Calculated properties

formula, method, Hirshfeld (stockholder) charge of iridium in the product [e]
oxidative addition IrCl3(g) + CH3OH(g) → IrH(CH3O)Cl3(g), ωB97X-D3(BJ), 0.42